1. BiSbSe2Te, sheet, +1% uniaxial strain along a shortest lattice vector: HSE (remark: doubtful) electron affinity 4.68 eV
2. GeS (germanium monosulfide), atomically thin sheet: optB88-vdW electron affinity 3.50 eV
3. WMoSe₄, atomically thin sheet: PBE0@PBE electron affinity 3.08 eV
4. ZrNBr (zirconium nitride bromide), atomically thin sheet: HSE electron affinity 4.24 eV
5. BiVTe₃, atomically thin sheet, on the lattice of BiSbTe3: GGA-PBE (remark: doubtful) electron affinity 4.44 eV
6. GeSe (germanium monoselenide), atomically thin sheet: r2SCAN+rVV10 electron affinity 3.27 eV
7. HfZrSe₄, atomically thin sheet, +1% uniaxial strain along a shortest lattice vector: HSE electron affinity 4.90 eV
8. InSbS₃, atomically thin sheet: revTPSS electron affinity 4.51 eV
9. MoS2, sheet, +1.5% biaxial strain in its plane: LDA electron affinity 4.57 eV
10. ZnCl2, sheet, +2% biaxial strain in its plane: PBE+D3(BJ) electron affinity 3.52 eV
11. GeSb₂Se₄, atomically thin sheet: revTPSS (remark: doubtful) electron affinity 4.70 eV
12. GaS (gallium(II) sulfide), atomically thin sheet: GGA-PBEsol electron affinity 3.76 eV
13. WMoS₄, atomically thin sheet, +0.5% biaxial strain in its plane: HSE electron affinity 4.09 eV
14. AgP₂BiSe₆, atomically thin sheet, +1.5% biaxial strain in its plane: HSE06@PBE electron affinity 4.03 eV
15. MoTe₂ (molybdenum ditelluride), atomically thin sheet: GGA-PBEsol electron affinity 3.73 eV
16. TiSnS₄, atomically thin sheet: r²SCAN electron affinity 6.40 eV